Calculated properties

- GdYIn2O6 [Cm]: DFT-PBE (remark: doubtful: the cell and its end members may not have kept one structure) ΔH_mix relative to GdInO3 (C2/m) and YInO3 (C2/m) 1.060 meV/atom